DFT results

Compound, Symmetry, System, Theory, Remark, Result
α-Al2O3, R-3c, "vacancy–S complex (VO–SO), at the lowest point of the migration energy curve", r²SCAN, a rival form or path lies close; not checked against measurements, relaxation volume of the defect with charge 0 12.6 Å3
monoclinic HfO2, P21/c, "F on O's site next to Nb on Hf's site, in its lowest form at each charge", DD-r2SCAN, the pair may not be bound; not checked against measurements, "Ω_rel for q = +2 with E_F at the valence-band maximum -4.3 Å3; V_rel (q = +2, E_F = CBM) -1.8 Å3; biaxial strain coefficient of the formation energy ((001) plane, tensile strain positive) in charge state +2, Fermi energy at the valence-band maximum 112 meV/%; formation energy strain slope, uniaxial tension ∥ [100], q = +2, E_F − E_VBM = 0 104 meV/%"